Simulation summary

formula	space group	method	formation enthalpy [eV/atom]
Al7N2P2Sb3	R3m	PET-OMat-S (machine-learned potential)	-0.21